Computed values

compound, symmetry, case, functional, remark, result, measured
Ba3MgO4, #63, -, r²SCAN, -, E_form -2.78 eV atom⁻¹, -
Be4SiP4, #186, -, r²SCAN, -, E_form -0.26 eV atom⁻¹, -
AlSbF8, C2/m, -, r²SCAN, -, magnetic moment per atom 0.00 μ_B/atom, -
AgFeF5, #2, -, r2SCAN+U, -, V/N 14.0 Å3/atom, -
CoPd2TlH, Pmmm, -, r²SCAN, -, E_form -0.01 eV atom⁻¹, -
RhZrSbSe5, #2, -, r2SCAN+rVV10, -, magnetic moment per atom 0.00 μ_B/atom, -
HBO2 (metaboric acid), #33, -, r2SCAN+rVV10, -, E_form -1.99 eV atom⁻¹, HBO2 (phase not stated): formation enthalpy -794.25 kJ/mol (298.15 K)
Cu3Zn3In, #47, -, r²SCAN, -, calculated bandgap 0.00 eV, -
CdBr2Cl3, #1, nonmagnetic calculation, r2SCAN+rVV10, -, ρ_calc 3.70 g/cm^3; cohesive energy per atom 2.08 eV atom⁻¹, -
DyMn2Co3, #186, -, r²SCAN, 4f moments left out; the magnetic order is undecided, magnetic moment per atom 0.68 μ_B/atom, -
Co3Ni2Cu8, #166, -, r²SCAN, the magnetic order is undecided, magnetic moment per atom 0.53 μ_B/atom, -
Pd5Se, #12, -, r²SCAN, -, V/N 15.4 Å3/atom, -
Hg4SiO4, P1, -, r2SCAN+rVV10, -, magnetic moment per atom 0.00 μ_B/atom, -
Sr3GaO2, I4mm, -, r²SCAN, -, V/N 21.2 Å3/atom, -
SrRh2Ge4, #194, -, r²SCAN, -, V/N 19.2 Å3/atom, -
Ba3FeTiN4, #15, compare: mixture, RPBE against the same mixture relaxed again, -, energy above the competing-phase mixture (RPBE) -13 meV per atom, -
KLi2BaNb2As4, #115, "double counting: fixed, bands: r2scan, kelvin: 600", "r2SCAN+DMFT at 600 K with a fixed double counting, paramagnetic", -, paramagnetic DMFT band gap 0.0 eV; correlation-induced mass enhancement calculated with DMFT 1.22; Sommerfeld parameter γ per f.u. in dynamical mean-field theory (DMFT) 23.1 mJ/(mol K²); largest dynamically screened local magnetic moment along a single axis in the paramagnetic phase (DMFT) 0.38 μB; largest equal-time local moment ⟨m_z²⟩^(1/2) from dynamical mean-field theory (DMFT) 1.77 μB, -
AuRhO2, #166, -, r2SCANh, -, E_form -0.70 eV atom⁻¹, -
SiOI2, #33, -, r²SCAN, -, G 3 GPa; modulus of elasticity in tension 8 GPa, -
MoFePt2, #139, -, r²SCAN, -, G 116 GPa; modulus of elasticity in tension 300 GPa, -
Sr3Lu2Fe2Nb2As2N6S, #139, "double counting: fixed, bands: r2scan, kelvin: 600", "r2SCAN+DMFT at 600 K with a fixed double counting, paramagnetic", -, paramagnetic DMFT band gap 0.0 eV, -
Ga7C, #1, -, r²SCAN, -, ρ_calc 5.61 g/cm^3; energy relative to competing phases 35 meV per atom; cohesive energy per atom 3.40 eV atom⁻¹; density of states at the Fermi level 0.19 per eV per atom, -
MgNi2O4, #141, -, r2SCAN+U, -, E_form -1.56 eV atom⁻¹, -
FeRh2Al3, #164, -, r²SCAN, -, largest atomic magnetic moment 0.88 μB; μ_0M_s 0.00 T; magnitude of the spin polarization at the Fermi level 0.00 %; E(lowest non-FM order) − E(FM) -33 meV per magnetic atom, -
Sr4S3, #166, -, r²SCAN, -, V/N 31.8 Å3/atom, -
Be3As2 (beryllium arsenide), #122, -, r2SCAN+rVV10, -, V/N 14.7 Å3/atom, -
Be2CON2, P63cm, -, r2SCAN+rVV10, -, V/N 7.3 Å3/atom, -
D019 Fe3Ga(0001) surface, #194, -, r²SCAN, -, vacuum work function 4.80 eV, -
Hf2Si3Bi2, #25, -, r2SCAN+rVV10, -, V/N 20.7 Å3/atom, -
Cs4TeS, I-4m2, -, r2SCAN+rVV10, -, calculated bandgap 1.19 eV, -
Sc3N, #160, -, r²SCAN, -, largest atomic magnetic moment 0.46 μB; μ_0M_s 0.00 T; magnitude of the spin polarization at the Fermi level 0.00 %; E(lowest non-FM order) − E(FM) -14 meV per magnetic atom, -
Mg2NF, #164, -, r²SCAN, -, ρ_calc 2.82 g/cm^3; cohesive energy per atom 4.10 eV atom⁻¹, "Mg2NF (tetragonal, I41/amd): density 3.07 g/cm³ (X-ray density, powder X-ray diffraction)"